[r2SCAN+D3(BJ)] WMo2ReSe8 in Pm, No. 6, 2D sheet, 1 ML: average nearest-neighbor distance = 2.514 angstrom, distance between the outermost atomic planes = 3.304 angstrom, a = 3.363 angstrom, b-axis length = 11.46 angstrom
[r²SCAN] TiPdZnAl(110) slab in F-43m, No. 216, film thickness 4.4 Å: average nearest-neighbor distance = 2.559 angstrom, distance between the top and bottom atomic planes of the slab = 2.988 angstrom, minimum atomic pair distance r_min = 2.466 angstrom
[GGA-PBEsol] ZrRu2Si2, (100) film, about 8 Å thick (on the ordered crystal's own axes), with Ni for the outermost Ru: average nearest-neighbor distance = 2.367 angstrom, distance between the outermost atomic planes = 6.158 angstrom, distance from a substituent to the closest unsubstituted atom of the slab = 2.232 angstrom
[HSE] CsK2CdF5(010) slab in Immm, No. 71, film thickness 9.6 Å: average nearest-neighbor distance = 2.390 angstrom, distance between the top and bottom atomic planes of the slab = 8.918 angstrom, minimum atomic pair distance r_min = 2.202 angstrom
[GGA-PBEsol] RuCo4Ni in Amm2, (010) surface, 3.8 Å film: average nearest-neighbor distance = 2.342 angstrom, distance between the top and bottom atomic planes of the slab = 2.430 angstrom, minimum atomic pair distance r_min = 2.252 angstrom
[GGA-PBEsol] MgYAl4, slab model of the (100) surface, thickness ≈ 9 Å, indexed as {11-20} in the underlying hexagonal cell, Ag substituted for the outermost Mg: average nearest-neighbor distance = 2.769 angstrom, distance between the outermost atomic planes = 6.891 angstrom, distance from a substituent to the closest unsubstituted atom of the slab = 2.809 angstrom
[GGA-PBEsol] Hf2NiAg3(110) slab in P4mm, No. 99, film thickness 4.8 Å: average nearest-neighbor distance = 2.665 angstrom, distance between the top and bottom atomic planes of the slab = 2.628 angstrom, minimum atomic pair distance r_min = 2.429 angstrom
[r²SCAN] RuIrCuAl in P4mm, (110) surface, 10.1 Å film: average nearest-neighbor distance = 2.478 angstrom, distance between the top and bottom atomic planes of the slab = 8.491 angstrom, minimum atomic pair distance r_min = 2.383 angstrom
[HSE] KCaBiI6 in P312, (11-20) surface, 11.8 Å film: average nearest-neighbor distance = 3.068 angstrom, distance between the top and bottom atomic planes of the slab = 11.38 angstrom, minimum atomic pair distance r_min = 2.920 angstrom
[r²SCAN] CsAuF6(11-20) slab in R-3, No. 148, film thickness 11.9 Å: average nearest-neighbor distance = 2.056 angstrom, distance between the top and bottom atomic planes of the slab = 10.82 angstrom, minimum atomic pair distance r_min = 1.903 angstrom
[HSE] Ca2PtO4(100) slab in Pbam, No. 55, film thickness 8.6 Å: average nearest-neighbor distance = 2.075 angstrom, distance between the top and bottom atomic planes of the slab = 7.918 angstrom, minimum atomic pair distance r_min = 1.973 angstrom
[r²SCAN] Zr2Sn(001) slab in Pnma, No. 62, film thickness 9.1 Å: average nearest-neighbor distance = 2.971 angstrom, distance between the top and bottom atomic planes of the slab = 7.608 angstrom, minimum atomic pair distance r_min = 2.917 angstrom
[GGA-PBEsol] CoPt2Cu2(10-11) slab in R-3m, No. 166, film thickness 9.2 Å: average nearest-neighbor distance = 2.495 angstrom, distance between the top and bottom atomic planes of the slab = 8.597 angstrom, minimum atomic pair distance r_min = 2.434 angstrom
[HSE] K3In2Br5(110) slab in I4/mmm, No. 139, film thickness 13.0 Å: average nearest-neighbor distance = 3.192 angstrom, distance between the top and bottom atomic planes of the slab = 10.17 angstrom, minimum atomic pair distance r_min = 3.030 angstrom
[HSE] RbHg2InTe4(010) slab in I222, No. 23, film thickness 8.8 Å: average nearest-neighbor distance = 2.813 angstrom, distance between the top and bottom atomic planes of the slab = 7.910 angstrom, minimum atomic pair distance r_min = 2.638 angstrom
[r²SCAN] CsSnBi(10-10) slab in P63mc, No. 186, film thickness 4.0 Å: average nearest-neighbor distance = 3.205 angstrom, distance between the top and bottom atomic planes of the slab = 4.601 angstrom, minimum atomic pair distance r_min = 2.914 angstrom
[r²SCAN] Pd8Zn3P2 in Cmmm, (010) surface, 12.7 Å film: average nearest-neighbor distance = 2.393 angstrom, distance between the top and bottom atomic planes of the slab = 12.27 angstrom, minimum atomic pair distance r_min = 2.276 angstrom
[GGA-PBEsol] ScCr2Te4(001) slab in C2/m, No. 12, film thickness 6.1 Å: average nearest-neighbor distance = 2.548 angstrom, distance between the top and bottom atomic planes of the slab = 4.458 angstrom, minimum atomic pair distance r_min = 2.328 angstrom
[GGA-PBEsol] Eu2O2S(10-11) slab in P-3m1, No. 164, film thickness 11.9 Å: average nearest-neighbor distance = 2.337 angstrom, distance between the top and bottom atomic planes of the slab = 10.71 angstrom, minimum atomic pair distance r_min = 2.121 angstrom
[HSE] scheelite-type ScVO4 in I41/a, (001) surface, 13.2 Å film: average nearest-neighbor distance = 1.777 angstrom, distance between the top and bottom atomic planes of the slab = 12.44 angstrom, minimum atomic pair distance r_min = 1.675 angstrom
[GGA-PBEsol] CoFe2Se4(010) slab in C2/m, No. 12, film thickness 8.7 Å: average nearest-neighbor distance = 2.282 angstrom, distance between the top and bottom atomic planes of the slab = 7.424 angstrom, minimum atomic pair distance r_min = 2.217 angstrom
[r²SCAN] YZr2N3(10-10) slab in P-3m1, No. 164, film thickness 14.2 Å: average nearest-neighbor distance = 2.203 angstrom, distance between the top and bottom atomic planes of the slab = 12.87 angstrom, minimum atomic pair distance r_min = 1.966 angstrom
[r²SCAN] Ti5In2Bi(100) slab in I4/mmm, No. 139, film thickness 10.4 Å: average nearest-neighbor distance = 2.892 angstrom, distance between the top and bottom atomic planes of the slab = 8.811 angstrom, minimum atomic pair distance r_min = 2.811 angstrom
[r²SCAN] HfMoSb4(010) slab in Cm, No. 8, film thickness 3.6 Å: average nearest-neighbor distance = 2.685 angstrom, distance between the top and bottom atomic planes of the slab = 3.671 angstrom, minimum atomic pair distance r_min = 2.598 angstrom